Simulation summary

[HSE06] La3ZnN [R-3c], (11-20) face, t_film = 10.6 Å: workfunction = 2.1 eV
[HSE06] Ni5GeS2 [I4/mmm], sheet, 1 layer (remark: doubtful: it includes the strain energy of another functional's geometry): enthalpy of formation = -0.4 eV atom⁻¹
[WC] AuSn2Bi [R3m], (11-20) face, t_film = 4.3 Å (remark: doubtful): D(E) averaged from about 0.2 eV below to about 0.2 eV above EF = 0.658 states/eV per atom
[r2SCAN-L] Mn2Co4PdPtNi8 [I-42m]: net magnetization = 1.2 μ_B/atom
[r2SCAN] In3AlN3As [Pm], C_{As}, 1-in-4 replacement: substitutional energy = 0.6 eV
[r2SCANh] HfO2 (hafnium oxide) [Pca21], In_{Hf}, 1-in-8 replacement: computed widest gap in the density of states around EF = 5.178 eV, computed HOMO-LUMO gap = 0.000 eV, M_tot per cell = 1 μ_B, maximum local spin moment = 0.149 μ_B; vs measured: undoped HfO2 (phase not stated): band gap 5.55 eV
[rVV10] Bi2Te3-type indium(III) telluride, Ge_{In}, 1-in-14 replacement: substitutional energy = 0.5 eV
[PBEsol] Ag3PdZn2Si4 [C2]: D(E) averaged from about 0.4 eV below to about 0.4 eV above EF = 0.305 states/eV per atom, G_VRH = 30.59 GPa, VRH-averaged elastic modulus E = 83.56 GPa, frequency of the highest optical mode at Γ in the computed cell = 430.3 cm⁻¹, isotropic Poisson ratio (VRH) = 0.366, longitudinal sound speed in the polycrystalline material = 4.685 km/s
[LDA (VWN)] L12 titanium trialuminide, (111) face, t_film = 11.4 Å (remark: doubtful: it includes the strain energy of another functional's geometry): surface formation energy = 1.2 J m⁻²
[r2SCAN] InTeS2 [R-3m]: enthalpy of formation = -0.4 eV atom⁻¹
[HSE06] K2NaSbO4 [I-4], (100) face, t_film = 12.2 Å: EA = 2.9 eV
[HSE06] Nb9Ni2Pt16 [C2/m], middle impurity pair (remark: doubtful: it includes the strain energy of another functional's geometry): E_int of the pair (< 0 for attraction) = -0.043 eV
[HSE06] Pt4Cu5Ge [P-1], V_{Pt}× (next to 7 Cu, 2 Ge and 3 Pt), 30-atom supercell, referenced to the pure elements (remark: doubtful: it includes the strain energy of another functional's geometry): formation energy E_f = 1.5 eV
[r2SCAN+rVV10] ZnCrAlS4 [Imma], Ga_{Al}, 1-in-4 replacement: substitutional energy = 1.5 eV
[HSE06] ordered Ag2CdSnTe3.5Se0.5 [Cm], middle impurity pair: a = 27.35 Å, lattice parameter b = 9.131 Å, unit cell dimension c = 9.070 Å, minimum Se–Se separation = 6.540 Å
[HSE06+D3] H4NI [P4/nmm]: atomic volume = 14 Å3/atom
[r2SCAN] Sc4CuSeS2 [P2/m]: atomic volume = 19 Å3/atom
[PBEsol] MgLuAlO4 [R3m], (11-20) face, t_film = 6.7 Å: VBM depth below vacuum = 5.6 eV
[HSE06] ordered Mg0.5Zn0.5Te [Fdd2]: electron effective mass = 0.15 m_e
[HSE06] Sc3Te4 [Cmmm], Br_{Te} (5-fold site), 1-in-16 replacement: D(E) averaged from about 0.4 eV below to about 0.4 eV above EF = 0.348 states/eV per atom
[r2SCAN+rVV10] eulytine (bismuth orthosilicate), Te_{Bi}, 1-in-8 replacement (remark: doubtful: the result may have an error that comes from the set-up or the analysis): maximum local spin moment = 0.215 μ_B
[r2SCAN] YCuPb [P63mc], (10-10) surface, 15.8 Å film: D(E) averaged from about 0.2 eV below to about 0.2 eV above EF = 0.359 states/eV per atom
[PBEsol] La2CoMnO6 (lanthanum cobalt manganite) [R-3], (11-20) face, t_film = 8.2 Å: D(E) averaged from about 0.2 eV below to about 0.2 eV above EF = 0.497 states/eV per atom, spin polarization ratio near the Fermi energy = -72.84 %, maximum local spin moment = 2.620 μ_B
[DD-RSH-CAM] In3GaAl2Sb6 [P2], Tl substituting for Al, 1 in 4: computed widest gap in the density of states around EF = 0.502 eV, computed HOMO-LUMO gap = 0.502 eV